Cu2MgSiSe2S2 (space group C2) | a search for surface states (r2SCAN) | calculated energy depth to which empty surface states extend into the bandgap: 0.00 eV | calculated extent of occupied surface states into the band gap: 0.00 eV | calculated combined extension of occupied and unoccupied surface states into the gap: 0.00 eV
Cd2 P2 Sr1 (space group #164) | a search for surface states (r2SCAN+rVV10) (remark: may differ on a face or cut of like energy) | calculated energy depth to which empty surface states extend into the bandgap: 0.00 eV | calculated extent of occupied surface states into the band gap: 0.00 eV | calculated combined extension of occupied and unoccupied surface states into the gap: 0.00 eV
pyrochlore Tl$_2$Pt$_2$O$_7$ | a search for surface states (r2SCAN) (remark: may differ on a face or cut of like energy; a learned potential puts a cut that couldn't be used 0.16 J/m² lower) | calculated energy depth to which empty surface states extend into the bandgap: 0.16 eV | calculated extent of occupied surface states into the band gap: 0.78 eV | calculated combined extension of occupied and unoccupied surface states into the gap: 0.94 eV
InAlP2 (space group I-42d) | a search for surface states (r2SCAN) (remark: may differ on a face or cut of like energy) | calculated energy depth to which empty surface states extend into the bandgap: 0.32 eV | calculated extent of occupied surface states into the band gap: 0.00 eV | calculated combined extension of occupied and unoccupied surface states into the gap: 0.32 eV
Hg1 N2 Si1 (space group #33) | a search for surface states (r2SCAN) | calculated energy depth to which empty surface states extend into the bandgap: 0.00 eV | calculated extent of occupied surface states into the band gap: 0.03 eV | calculated combined extension of occupied and unoccupied surface states into the gap: 0.03 eV
8H-SiC (space group P63mc) | a search for surface states (r2SCAN) | calculated energy depth to which empty surface states extend into the bandgap: 0.72 eV | calculated extent of occupied surface states into the band gap: 0.48 eV | calculated combined extension of occupied and unoccupied surface states into the gap: 1.19 eV
wurtzite-stannite copper zinc germanium sulfide (space group Pmn2_1) | a search for surface states (r2SCAN) | calculated energy depth to which empty surface states extend into the bandgap: 0.00 eV | calculated extent of occupied surface states into the band gap: 0.02 eV | calculated combined extension of occupied and unoccupied surface states into the gap: 0.02 eV
aragonite CaCO3 (space group Pnma) | a search for surface states (r2SCAN) (remark: may differ on a face or cut of like energy) | calculated energy depth to which empty surface states extend into the bandgap: 0.03 eV | calculated extent of occupied surface states into the band gap: 0.22 eV | calculated combined extension of occupied and unoccupied surface states into the gap: 0.25 eV
Dy2Sn2O7 (space group Fd-3m) | a search for surface states (r2SCAN) (remark: 4f levels left out) | calculated energy depth to which empty surface states extend into the bandgap: 0.66 eV | calculated extent of occupied surface states into the band gap: 0.32 eV | calculated combined extension of occupied and unoccupied surface states into the gap: 0.98 eV
Ba1 Cu1 Te3 Y1 (space group #63) | a search for surface states (r2SCAN+rVV10) (remark: may differ on a face or cut of like energy) | calculated energy depth to which empty surface states extend into the bandgap: 0.00 eV | calculated extent of occupied surface states into the band gap: 0.00 eV | calculated combined extension of occupied and unoccupied surface states into the gap: 0.00 eV
MgHgZn2S4 (space group I-42m) | a search for surface states (r2SCAN+rVV10) (remark: may differ on a face or cut of like energy) | calculated energy depth to which empty surface states extend into the bandgap: 0.00 eV | calculated extent of occupied surface states into the band gap: 0.17 eV | calculated combined extension of occupied and unoccupied surface states into the gap: 0.17 eV
pyrochlore Lu$_2$Sn$_2$O$_7$ | a search for surface states (r2SCAN) (remark: may differ on a face or cut of like energy; a learned potential puts a cut that couldn't be used 0.33 J/m² lower) | calculated energy depth to which empty surface states extend into the bandgap: 1.67 eV | calculated extent of occupied surface states into the band gap: 1.19 eV | calculated combined extension of occupied and unoccupied surface states into the gap: 2.86 eV